Calculated properties

We ran r²SCAN on IrSn (P2₁/c) and found that its average distance from the Sn site to its 8 nearest neighbors is 2.823 angstrom.